When an O atom (bonded to 2 In and 1 Ga; 2.58 Å from the defect) at an O vacancy holding one H (charge +1; as H on metal; the missing O was bonded to 1 In and 2 Ga; nearest metals Ga at 1.7 Å, Ga at 1.9 Å, In at 2.2 Å, Ga at 3.4 Å and In at 3.4 Å) in a-In–Ga–Zn–O with cation ratio In:Ga:Zn = 1:4:1 is calculated with LAK on r2SCAN geometries (remark: such values missed their lab check; a learned potential made the glass), the quadrupole coupling C_Q of ¹⁷O is 4.81 MHz. We ran LAK on r2SCAN geometries on an O atom (bonded to 1 In and 2 Zn at 1.86 to 2.02 Å) in amorphous In-Zn-O with In:Zn = 1:1 (defect-free, melt-quenched sample 1) (remark: such values missed their lab check; a learned potential made the glass) and found that its quadrupole coupling C_Q of ¹⁷O is 3.65 MHz. We ran r2SCAN on an O atom (bonded to 1 In, 1 Ga and 1 Zn; 3.90 Å from the defect) at interstitial H (charge -1; as a hydroxyl; nearest metals In at 2.5 Å, In at 2.7 Å, Zn at 2.8 Å, In at 2.8 Å and In at 3.1 Å) in amorphous InGaZnO4 of low density (5.24 g/cm³) (remark: such values missed their lab check; a learned potential made the glass; metals trap two of the electrons, and in HSE06 such forms are almost never as stable as charge +1; includes a lasting rearrangement of the glass; the sign means little, as η is near 1) and found that its quadrupole coupling C_Q of ¹⁷O is 5.30 MHz and its field-gradient asymmetry η is 0.90. We ran HSE06 on r2SCAN geometries on an O atom (bonded to 2 In, 1 Ga and 1 Zn; 2.48 Å from the defect) at interstitial H (charge -1; as H on metal; nearest metals In at 1.8 Å, Zn at 1.9 Å, Ga at 2.7 Å, In at 2.9 Å and In at 3.3 Å) in a-In–Ga–Zn–O with cation ratio In:Ga:Zn = 3:1:1 (remark: such values missed their lab check; a learned potential made the glass; usually not the lowest form at this charge) and found that its quadrupole coupling C_Q of ¹⁷O is -3.60 MHz. We ran LAK on r2SCAN geometries on an O atom (bonded to 4 Ga at 1.89 to 2.18 Å) in amorphous Ga-Zn-O with Ga:Zn = 2:1 (defect-free, melt-quenched sample 2) (remark: such values missed their lab check; a learned potential made the glass) and found that its quadrupole coupling C_Q of ¹⁷O is 3.30 MHz. We ran LAK on r2SCAN geometries on an O atom (bonded to 1 In and 2 Ga; 3.42 Å from the defect) at an O vacancy holding two H (charge +2; as one H on metal and a hydroxyl; the missing O was bonded to 1 In and 2 Ga; nearest metals Ga at 1.7 Å, Ga at 2.2 Å, In at 2.4 Å, In at 3.2 Å and Ga at 3.4 Å) in amorphous In-Ga-O with In:Ga = 3:1 (remark: such values missed their lab check; a learned potential made the glass; includes a lasting rearrangement of the glass) and found that its quadrupole coupling C_Q of ¹⁷O is 5.74 MHz. We ran LAK on r2SCAN geometries on an O atom (bonded to 3 In and 1 Zn; 3.73 Å from the defect) at interstitial H (charge -1; as a hydroxyl; nearest metals Zn at 2.4 Å, Zn at 2.5 Å, Zn at 2.5 Å, Zn at 2.5 Å and Zn at 2.6 Å) in amorphous In-Zn-O with In:Zn = 1:5 (remark: such values missed their lab check; a learned potential made the glass; it may ionize in a larger cell; metals trap two of the electrons, and in HSE06 such forms are almost never as stable as charge +1) and found that its quadrupole coupling C_Q of ¹⁷O is 3.22 MHz. We ran LAK on r2SCAN geometries on an O atom (bonded to 4 In; 2.64 Å from the defect) at interstitial H (charge -1; as a hydroxyl; nearest metals In at 2.4 Å, In at 2.5 Å, Ga at 2.8 Å, In at 2.9 Å and In at 3.0 Å) in amorphous In-Ga-O with In:Ga = 1:1 (remark: such values missed their lab check; a learned potential made the glass; it may ionize in a larger cell; metals trap two of the electrons, and in HSE06 such forms are almost never as stable as charge +1; includes a lasting rearrangement of the glass) and found that its quadrupole coupling C_Q of ¹⁷O is 3.36 MHz. We ran LAK on r2SCAN geometries on an O atom (bonded to 2 Ga and 1 Zn; 3.43 Å from the defect) at interstitial H (charge -1; as a hydroxyl; nearest metals Ga at 2.6 Å, Zn at 2.7 Å, Ga at 3.1 Å, Ga at 3.2 Å and Ga at 3.3 Å) in amorphous Ga-Zn-O with Ga:Zn = 5:1 (remark: such values missed their lab check; a learned potential made the glass; metals trap two of the electrons, and in HSE06 such forms are almost never as stable as charge +1; includes a lasting rearrangement of the glass) and found that its quadrupole coupling C_Q of ¹⁷O is 3.52 MHz. We ran r2SCAN with semicore states on an O atom (bonded to 2 Ga and 2 Zn at 1.93 to 2.19 Å) in amorphous In-Ga-Zn oxide (In:Ga:Zn = 2:1:3) (defect-free, quenched sample 2) (remark: such values missed their lab check; a learned potential made the glass) and found that its quadrupole coupling C_Q of ¹⁷O is 3.50 MHz. When an O atom (neighbours Ga at 1.79 Å (which has 4 O), Zn at 1.93 Å (4 O), Zn at 1.94 Å (4 O); 3.59 Å from the defect) at an O vacancy (charge +2; the missing O was bonded to 1 In, 1 Ga and 2 Zn; nearest metals Ga at 2.0 Å, Zn at 2.1 Å, Zn at 2.6 Å, In at 2.7 Å and Zn at 3.2 Å) in amorphous In-Ga-Zn oxide (In:Ga:Zn = 1:1:4) is calculated with LAK on r2SCAN geometries (remark: such values missed their lab check; a learned potential made the glass; includes a lasting rearrangement of the glass), the quadrupole coupling C_Q of ¹⁷O is 4.69 MHz and the field-gradient asymmetry η is 0.59. When an O atom (bonded to 2 Ga and 2 Zn; 2.51 Å from the defect) at an O vacancy (charge +2; the missing O was bonded to 1 Ga and 2 Zn; nearest metals Zn at 1.9 Å, Ga at 2.4 Å, Zn at 2.5 Å, Ga at 2.8 Å and Zn at 3.6 Å) in a-In–Ga–Zn–O with cation ratio In:Ga:Zn = 1:3:6 is calculated with HSE06 on r2SCAN geometries (remark: such values missed their lab check; a learned potential made the glass), the quadrupole coupling C_Q of ¹⁷O is 2.45 MHz. When an O atom (bonded to 1 In, 2 Ga and 1 Zn at 1.86 to 2.19 Å) in a-In–Ga–Zn–O with cation ratio In:Ga:Zn = 3:1:2 (defect-free, melt-quenched sample 1) is calculated with LAK on r2SCAN geometries (remark: such values missed their lab check; a learned potential made the glass; the sign means little, as η is near 1), the quadrupole coupling C_Q of ¹⁷O is 3.04 MHz. When an O atom (bonded to 1 In and 3 Zn at 1.97 to 2.11 Å) in amorphous In-Ga-Zn oxide (In:Ga:Zn = 5:1:6) (defect-free, quenched sample 1) is calculated with r2SCAN with semicore states (remark: such values missed their lab check; a learned potential made the glass), the quadrupole coupling C_Q of ¹⁷O is 2.15 MHz. When an O atom (bonded to 2 In and 2 Zn; 3.64 Å from the defect) at interstitial H (charge -1; as a hydroxyl; nearest metals Zn at 2.5 Å, Ga at 2.8 Å, In at 2.8 Å, In at 3.0 Å and In at 3.0 Å) in a-In–Ga–Zn–O with cation ratio In:Ga:Zn = 2:1:1 is calculated with r2SCAN (remark: such values missed their lab check; a learned potential made the glass; it may ionize in a larger cell; metals trap two of the electrons, and in HSE06 such forms are almost never as stable as charge +1), the quadrupole coupling C_Q of ¹⁷O is -1.75 MHz and the field-gradient asymmetry η is 0.60. When an O atom (bonded to 1 In, 1 Ga and 1 Zn; 3.05 Å from the defect) at an O vacancy holding one H (charge -1; as H on metal; the missing O was bonded to 2 In and 2 Zn; nearest metals Zn at 1.8 Å, Zn at 1.9 Å, In at 2.1 Å, In at 2.5 Å and Zn at 3.6 Å) in a-In–Ga–Zn–O with cation ratio In:Ga:Zn = 4:2:3 is calculated with LAK on r2SCAN geometries (remark: such values missed their lab check; a learned potential made the glass; it may ionize in a larger cell; metals trap two of the electrons, and in HSE06 such forms are almost never as stable as charge +1), the quadrupole coupling C_Q of ¹⁷O is 4.10 MHz. We ran r2SCAN on an O atom (bonded to 2 In, 1 Ga and 1 Zn; 3.89 Å from the defect) at interstitial H (charge -1; as H on metal; nearest metals Zn at 1.6 Å, In at 1.9 Å, In at 3.0 Å, Zn at 3.3 Å and Zn at 3.3 Å) in amorphous In-Ga-Zn oxide (In:Ga:Zn = 2:2:1) (remark: such values missed their lab check; a learned potential made the glass; usually not the lowest form at this charge; includes a lasting rearrangement of the glass) and found that its quadrupole coupling C_Q of ¹⁷O is 2.57 MHz and its field-gradient asymmetry η is 0.52. When an O atom (bonded to 4 In; 2.73 Å from the defect) at interstitial H (charge -1; as H on metal; nearest metals In at 2.0 Å, In at 2.0 Å, In at 2.5 Å, In at 3.0 Å and Zn at 3.1 Å) in a-In–Ga–Zn–O with cation ratio In:Ga:Zn = 10:1:1 is calculated with r2SCAN (remark: such values missed their lab check; a learned potential made the glass; usually not the lowest form at this charge), the quadrupole coupling C_Q of ¹⁷O is 2.88 MHz and the field-gradient asymmetry η is 0.62. We ran LAK on r2SCAN geometries on an O atom (bonded to 1 Ga and 3 Zn; to 1 Ga and 2 Zn without the defect; 2.68 Å from the defect) at an O vacancy holding one H (charge -1; as H on metal; the missing O was bonded to 2 Ga and 1 Zn; nearest metals Ga at 1.9 Å, Zn at 1.9 Å, Ga at 2.4 Å, Zn at 3.2 Å and Ga at 3.3 Å) in amorphous Ga-Zn-O with Ga:Zn = 1:1 (remark: such values missed their lab check; a learned potential made the glass; metals trap two of the electrons, and in HSE06 such forms are almost never as stable as charge +1) and found that its quadrupole coupling C_Q of ¹⁷O is 2.36 MHz. We ran HSE06 on r2SCAN geometries on an O atom (bonded to 3 Zn; to 4 Zn without the defect; 2.08 Å from the defect) at an O vacancy (charge +2; the missing O was bonded to 1 In and 3 Zn; nearest metals Zn at 2.0 Å, Zn at 2.0 Å, Zn at 2.3 Å, In at 2.4 Å and In at 3.3 Å) in a-In–Ga–Zn–O with cation ratio In:Ga:Zn = 1:1:2 (remark: such values missed their lab check; a learned potential made the glass; includes a lasting rearrangement of the glass) and found that its quadrupole coupling C_Q of ¹⁷O is 4.27 MHz. We ran LAK on r2SCAN geometries on an O atom (bonded to 2 In and 2 Ga; 2.90 Å from the defect) at interstitial H (charge -1; as a hydroxyl; nearest metals In at 2.6 Å, In at 2.8 Å, Ga at 2.9 Å, Ga at 3.0 Å and Ga at 3.4 Å) in amorphous In-Ga-O with In:Ga = 1:2 (remark: such values missed their lab check; a learned potential made the glass; metals trap two of the electrons, and in HSE06 such forms are almost never as stable as charge +1; the sign means little, as η is near 1) and found that its quadrupole coupling C_Q of ¹⁷O is 1.74 MHz. When an O atom (neighbours Ga at 1.84 Å (which has 4 O), Ga at 1.86 Å (4 O), Zn at 1.89 Å (4 O); 2.48 Å from the defect) at an O vacancy (charge +2; the missing O was bonded to 3 Ga; nearest metals Ga at 2.5 Å, Ga at 2.7 Å, Ga at 3.3 Å, Zn at 3.3 Å and Zn at 3.4 Å) in a-In–Ga–Zn–O with cation ratio In:Ga:Zn = 1:2:1 is calculated with HSE06 on r2SCAN geometries (remark: such values missed their lab check; a learned potential made the glass; includes a lasting rearrangement of the glass), the quadrupole coupling C_Q of ¹⁷O is 5.80 MHz and the field-gradient asymmetry η is 0.27. When an O atom (bonded to 2 In and 2 Zn at 1.97 to 2.17 Å) in amorphous In-Zn-O with In:Zn = 1:3 (defect-free, melt-quenched sample 1) is calculated with r2SCAN (remark: such values missed their lab check; a learned potential made the glass), the quadrupole coupling C_Q of ¹⁷O is -1.40 MHz and the field-gradient asymmetry η is 0.84. We ran r2SCAN on an O atom (bonded to 3 Ga; 1.67 Å from the defect) at an O vacancy (charge +2; the missing O was bonded to 3 Ga; nearest metals Ga at 1.7 Å, Ga at 2.0 Å, Ga at 2.0 Å, Ga at 3.0 Å and Ga at 3.5 Å) in amorphous-phase Ga$_{2}$O$_{3}$ (remark: such values missed their lab check; a learned potential made the glass; includes a lasting rearrangement of the glass) and found that its quadrupole coupling C_Q of ¹⁷O is 5.41 MHz and its field-gradient asymmetry η is 0.21.